Calculated properties

monoclinic ZrO2 (P21/c), Al on Zr's site, net spin 1 μB at charge 0 and 0 μB at charge -1 by DD-r2SCAN (remark: the same atoms are lower as another defect) -> transition level above valence band (0/-1) 1.39 eV, transition level below conduction band (0/-1) 4.62 eV
amorphous SiO2 with 4.1 × 10¹⁴ Si-CH3 groups/cm², etch step (*O)3Si(CH3) + HF(g) + HF(g) → (*O)3SiF + CH4(g) + HF(g) (HF replacing CH3, with a second HF as the proton's relay), at the Si that starts bonded to O at 1.62, O at 1.64, O at 1.67 and C at 1.85 Å, whose 1.85 Å bond breaks, 1.45 nm² cell by HSE06-D3(BJ)//r2SCAN+rVV10 (remark: may include the release of crowding strain; one patch of a glass that a learned potential made; one site of one small amorphous model) -> theoretical gap of the thin slab with its surface states (after the step, with any gaseous product gone) 7.06 eV, highest occupied level of the slab (after the step, with any gaseous product gone, relative to vacuum) -8.23 eV, lowest unoccupied level of the slab (after the step, with any gaseous product gone, relative to vacuum) -1.17 eV
clean AlN(10-10), band of the N-H stretch of NH bonded to three Al (one mode per cell) at the reacting site after the step N2H4(g) → N2H3* + H* (at two bonded surface atoms (bare Al and bare N)), 1.2 nm² cell by rev-vdW-DF2 (remark: the product may have lower forms) -> mean length of the stretching bonds 1.032 Å
gas-phase AlF(NH2)2 fragmenting into Al(NH2)2 and atomic fluorine by r2SCAN-D4//ωB97X-D3(BJ) (remark: not checked against measurements) -> bond dissociation energy at 0 K 6.73 eV
gaseous MoBr5⁺, singlet, cation of: molybdenum pentabromide by ωB97M-V//ωB97X-D3(BJ) (remark: a ground state's spin is unsure) -> electronic energy of the triplet relative to the singlet 0.06 eV
the aqueous equilibrium [Al(H2O)6]³⁺ + C5HF6O2⁻ ⇌ [Al(C5HF6O2)(H2O)4]²⁺ + 2 H2O, ligand, in any protonation state: hexafluoroacetylacetonate by r2SCAN-D4/SMD//B3LYP-D4 with 12 explicit outer waters (remark: the same calculation in ωB97M-V/SMD missed its lab check; the method's mean absolute error on like measurements is 1.9 log units) -> log10 of the binding constant at 25 °C 4.4
Pca21-phase HfO2 with silicon on 3.12% of its cation sites and charge-uncompensated vacancies on 1.56% of its O sites, stress-free, one quasi-random Hf31SiO63 cell, uniform polarization reversal with the polar and spacer layers swapping roles by r2SCAN meta-GGA (remark: the same calculation in r2SCAN+rVV10 missed its lab check; another path to the same state is lower; real films switch at far lower fields) -> intrinsic coercive field from the path's steepest slope (forward) 13.6 MV/cm, intrinsic coercive field from the path's steepest slope (backward) 9.4 MV/cm
the gas-phase dissociation SiF3(dmp) → SiF3 + dmp, dmp: 3-dimethylaminopropyl by B2GP-PLYP-D3(BJ)//ωB97X-D3(BJ) (remark: not checked against measurements) -> bond dissociation energy at 0 K 4.31 eV
calcium fluoride (CaF2) (Fm-3m, No. 225), point defect As_F by r2SCAN meta-GGA -> distance from the As atom to its nearest neighbour, F (charge +1) 2.10 Å, displacement of the As atom from the lattice site (charge +1) 1.57 Å, distance from the As atom to its nearest neighbour, F (charge 0) 2.18 Å, displacement of the As atom from the lattice site (charge 0) 1.34 Å, distance from the As atom to its nearest neighbour, Ca (charge -1) 2.56 Å, displacement of the As atom from the lattice site (charge -1) 0.48 Å
4H-silicon carbide, interstitial F diffusion, path: the lowest for long-range travel within one plane, charge -1 by r2SCAN meta-GGA (remark: a rival form or path lies close; not checked against measurements) -> migration barrier at a hydrostatic volume change of -1.5% 2.466 eV, migration barrier at a hydrostatic volume change of +1.5% 2.256 eV, migration barrier at -2% biaxial strain in the (001) plane 2.155 eV, migration barrier at +2% biaxial strain in the (001) plane 2.518 eV, migration barrier at -1% strain under uniaxial stress along [100] in the most favourable orientation 2.311 eV, migration barrier at +1% strain under uniaxial stress along [100] in the most favourable orientation 2.388 eV
bimolecular gas-phase abstraction step H + BCl3 → BCl2 + HCl by collision-limit rate theory on CCSD(T)//ωB97X-D3(BJ) (remark: this method's rates of abstraction were about tenfold off measurements; no saddle was found, and the real rate may be far lower) -> log10 of an upper bound on the rate constant in cm³ molecule⁻¹ s⁻¹ (100 °C, high-pressure limit) -15.2, log10 of an upper bound on the rate constant in cm³ molecule⁻¹ s⁻¹ (200 °C, high-pressure limit) -13.4, log10 of an upper bound on the rate constant in cm³ molecule⁻¹ s⁻¹ (300 °C, high-pressure limit) -12.2, log10 of an upper bound on the rate constant in cm³ molecule⁻¹ s⁻¹ (400 °C, high-pressure limit) -11.4
slab model of the monoclinic HfO2 (111) surface (P21/c, free-standing, 3 cation layers), bare by one-shot HSE06 on r2SCAN+rVV10 orbitals and geometries (remark: not checked against measurements; the k-mesh can miss a band edge) -> ionisation energy (mean of both faces) 7.87 eV, electron affinity (mean of both faces) 2.11 eV, theoretical band gap (counting any surface states) 5.76 eV
substitutional fluorine impurity (F_O) in amorphous In-Ga-Zn-O of composition In:Ga:Zn = 1:4:1, at an O site originally bonded to Ga at 1.83 Å, Ga at 1.87 Å, In at 2.25 Å by HSE06 (relaxed in HSE06) (remark: a learned potential made the glass; not checked against measurements; one site in one model) -> reaction energy of filling the O vacancy (negative if favourable) (from ½F2, charge 0 when empty and +1 when filled, Fermi level at the conduction band minimum) -4.19 eV, reaction energy of filling the O vacancy (negative if favourable) (from ½F2, charge +2 when empty and +1 when filled, Fermi level at the conduction band minimum) -5.12 eV
the fcc Cu(111) / 7 atomic planes of Ti-terminated rock-salt TiN(111) / fcc Cu(111) junction, listed from the bottom up, matched at 13:9:13 surface cells, strained by up to 1%, each crystal's close-packed rows turned from the last one's by 14° then 14°, the two leads aligned by PBEsol + Landauer transport (remark: the same calculation in r2SCAN missed its lab check on sharp joins of pure metals; an idealized interface) -> specific resistance 3.66 fΩ m², mean electron reflection probability 80.3 %, Landauer conductance per area 0.2195 ×10¹⁵ S/m²
gaseous In(O)Me, name: methyloxoindium by binary-encounter-Bethe (BEB) theory on Hartree-Fock orbitals with an ωB97M-V threshold (remark: not checked against measurements) -> total electron-impact ionization cross section at 10 eV 0.347 Å², total electron-impact ionization cross section at 12 eV 0.989 Å², total electron-impact ionization cross section at 15 eV 2.02 Å², total electron-impact ionization cross section at 20 eV 3.84 Å², total electron-impact ionization cross section at 30 eV 6.28 Å², total electron-impact ionization cross section at 50 eV 8.61 Å²
the gas-phase reaction Al(Me-amd)(CH3)2 → Al(CH3)2 + Me-amd, Me-amd: N,N'-dimethylacetamidinate by rev-vdW-DF2//PBE0-D3(BJ) (remark: not checked against measurements) -> reaction enthalpy at 298 K 466.9 kJ/mol